Computed values

1. Ba2InBSe5 (space group Pmc21): DFT (PBE) density 4.80 g/cm³, energy above competing phases 22 meV/atom, cohesive energy 3.97 eV/atom
2. beta-mercury(II) iodate: r²SCAN+D4 density 6.49 g/cm³, energy above competing phases -77 meV/atom
3. lead zinc tungstate (space group No. 31): hybrid DFT (HSE06) theoretical band gap 3.60 eV
4. Na3AuS2 (space group R-3c): DFT (PBE) energy of formation -0.92 eV per atom
5. SrMnCl4 (space group No. 88), double counting: following, kelvin: 600: PBEsol+DMFT at 600 K mean lasting moment of the Mn atoms by DMFT 4.9 μB
6. ZrTcSi (space group Pnma): DFT (r2SCAN) net moment 0.00 μB per atom
7. GdRh2S (space group Cmcm): DFT (r2SCAN) energy of formation -0.94 eV per atom
8. Pt12Si5 (space group I4/m): DFT (r2SCAN) net moment 0.00 μB per atom